Computed values

We ran DFT-PBEsol on Hf substituting for Co in Co2ZrSi2 in I4/mmm (1 in 10) and found that its D(E) averaged from about 0.4 eV below to about 0.4 eV above EF is 0.566 states/eV per atom. We ran rVV10 on the La_Ta defect (site 2 of 2) in 4Hb-tantalum(IV) selenide (1 in 12) and found that its D(E) averaged from about 0.4 eV below to about 0.4 eV above EF is 0.588 states/eV per atom. We ran HSE12 on the Al_Pt defect (next to 1 Au, 10 Pt and 1 Sn) in Pt₄AuSn in P2₁/m, No. 11 (1 in 16) and found that its D(E) averaged from about 0.4 eV below to about 0.4 eV above EF is 0.279 states/eV per atom. When SrCa2YPt in P4/mmm is calculated with DFT-PBEsol (remark: doubtful: it relaxed to a cell whose proportions differ from the given one's by over 8%), the D(E) averaged from about 0.4 eV below to about 0.4 eV above EF is 0.797 states/eV per atom. We ran BEEF-vdW on Ge substituting for Sb in Zr5Ga2Sb in Fmmm (1 in 4) and found that its D(E) averaged from about 0.4 eV below to about 0.4 eV above EF is 1.150 states/eV per atom. We ran r²SCAN+rVV10 on the Ni_Zn defect in SrPtZn in P6̄m2, No. 187 (1 in 8) and found that its D(E) averaged from about 0.4 eV below to about 0.4 eV above EF is 0.441 states/eV per atom. We ran DFT-r2SCAN on the Pb_Si defect (site 1 of 3) in Ba₂MgZn₃Si₄ in P4̄m2, No. 115 (12.5% Pb) (remark: doubtful) and found that its D(E) averaged from about 0.4 eV below to about 0.4 eV above EF is 0.265 states/eV per atom. When Hf₈CN₇ in P2/m, No. 10 is calculated with OFR2, the D(E) averaged from about 0.4 eV below to about 0.4 eV above EF is 0.227 states/eV per atom. We ran DFT-HSE06 on La₄Pd₃PtP₂As₂O₄ in Fmm2, No. 42 and found that its D(E) averaged from about 0.4 eV below to about 0.4 eV above EF is 0.261 states/eV per atom. When the Mo_W× defect (next to 12 Co, 1 Nb and 3 W) in NbW₂MoCo₈ in P3m1, No. 156 (36-atom cell) is calculated with vdW-DF2, the D(E) averaged from about 0.4 eV below to about 0.4 eV above EF is 1.520 states/eV per atom. When MnPd₄Pt in C2/m, No. 12 is calculated with r²SCAN+rVV10 (remark: not the ground state), the D(E) averaged from about 0.4 eV below to about 0.4 eV above EF is 0.953 states/eV per atom, the spin polarization ratio near the Fermi energy is 1.18 %, the highest spin magnetic moment among all atomic sites is 4.284 μ_B and the energy of mixing ΔE_mix (reference states: MnPt₅ and MnPd₅, both in space group C2/m) is -17.93 meV/atom. We ran BEEF-vdW on Zr₁₀FeSb₅ in C2, No. 5 and found that its D(E) averaged from about 0.4 eV below to about 0.4 eV above EF is 0.876 states/eV per atom, its spin polarization ratio near the Fermi energy is -0.08 % and its highest spin magnetic moment among all atomic sites is 2.087 μ_B. We ran TPSS on Ti substituting for Pt in Pt3Al in Pm-3m (8.33% Ti) and found that its D(E) averaged from about 0.4 eV below to about 0.4 eV above EF is 0.388 states/eV per atom. We ran DFT-HSE06 on HfWC in P31m, No. 157 and found that its D(E) averaged from about 0.4 eV below to about 0.4 eV above EF is 0.335 states/eV per atom. When the V_In× defect (next to 5 In) in BaZnIn₆ in P4/mmm, No. 123 (32-atom cell) is calculated with r²SCAN+rVV10, the D(E) averaged from about 0.4 eV below to about 0.4 eV above EF is 0.292 states/eV per atom. When the Ru_Ta× defect in Ta₂CrRu in Fm3̄m, No. 225 (32-atom cell) is calculated with MS-PBEl, the D(E) averaged from about 0.4 eV below to about 0.4 eV above EF is 0.505 states/eV per atom. When the Cᵢ× defect in Mg₃IrZn₈ in Cm, No. 8 (36-atom cell) is calculated with DFT-PBEsol, the D(E) averaged from about 0.4 eV below to about 0.4 eV above EF is 0.248 states/eV per atom. We ran DFT-r2SCAN on CaNiGe in P4/nmm, No. 129 and found that its D(E) averaged from about 0.4 eV below to about 0.4 eV above EF is 0.713 states/eV per atom. We ran DFT-PBEsol on a neutral Ni-on-Si antisite in Ni2Si in Pmmn (36-atom cell) and found that its D(E) averaged from about 0.4 eV below to about 0.4 eV above EF is 0.666 states/eV per atom. We ran HSE12s on the Cl_C defect in α-ditantalum carbide in P3̄m1, No. 164 (25% Cl) and found that its D(E) averaged from about 0.4 eV below to about 0.4 eV above EF is 0.395 states/eV per atom. We ran DFT-r2SCAN on a neutral Se-on-Te antisite (next to 1 Ga and 5 In) in In2GaTe2Se in I4mm (30-atom cell) and found that its D(E) averaged from about 0.4 eV below to about 0.4 eV above EF is 0.412 states/eV per atom. When Zr substituting for Hf in Hf2MoPt in Fm-3m (25% Zr) is calculated with SOGGA, the D(E) averaged from about 0.4 eV below to about 0.4 eV above EF is 0.450 states/eV per atom. When the Cd_Ag defect (next to 7 Ag, 2 Au and 2 Ga) in Au₃Ag₇Ga in P3, No. 143 (1 in 21) is calculated with DFT-r2SCAN, the D(E) averaged from about 0.4 eV below to about 0.4 eV above EF is 0.284 states/eV per atom. When the Ge_C defect (next to 1 Mo and 3 Si) in WMoSi₃C₅ in R3m, No. 160 (1 in 20) is calculated with DFT-r2SCAN (remark: doubtful: the average over energy may be far from the value at the Fermi level itself, and can even change the other way), the D(E) averaged from about 0.4 eV below to about 0.4 eV above EF is 0.361 states/eV per atom. We ran DFT-PBEsol on NbNi₂Al₅ in C2/m, No. 12 and found that its D(E) averaged from about 0.4 eV below to about 0.4 eV above EF is 0.328 states/eV per atom. When the Hgᵢ× defect in AgHgF₆ in P1̄, No. 2 (32-atom cell) is calculated with DFT-PBEsol (remark: doubtful: the average over energy may be far from the value at the Fermi level itself, and can even change the other way), the D(E) averaged from about 0.4 eV below to about 0.4 eV above EF is 0.240 states/eV per atom. We ran BEEF-vdW on FeNi9Zn2 in P4/mmm and found that its D(E) averaged from about 0.4 eV below to about 0.4 eV above EF is 0.985 states/eV per atom, its spin polarization ratio near the Fermi energy is -41.66 % and its highest spin magnetic moment among all atomic sites is 2.755 μ_B. We ran r²SCAN+SOC on Mg substituting for Si in Pt2Si in I4/mmm (1 in 8) (remark: doubtful) and found that its D(E) averaged from about 0.4 eV below to about 0.4 eV above EF is 0.286 states/eV per atom. When the Seᵢ× defect in HfZr₃Se₆Te₂ in P3m1, No. 156 (36-atom cell) is calculated with r²SCAN+D3(BJ), the D(E) averaged from about 0.4 eV below to about 0.4 eV above EF is 0.220 states/eV per atom. We ran SOGGA on the Oᵢ× defect in Fe₄CoAl₅ in P4/mmm, No. 123 (40-atom cell) (remark: doubtful) and found that its D(E) averaged from about 0.4 eV below to about 0.4 eV above EF is 0.865 states/eV per atom. We ran DFT-HSE06 on Cl substituting for P (8-fold site) in WP2 in C2/m (8.33% Cl) and found that its D(E) averaged from about 0.4 eV below to about 0.4 eV above EF is 0.198 states/eV per atom. When the Ti_W defect in WFeCo₂ in P4/mmm, No. 123 (1 in 8) is calculated with MS-PBEl, the D(E) averaged from about 0.4 eV below to about 0.4 eV above EF is 0.644 states/eV per atom.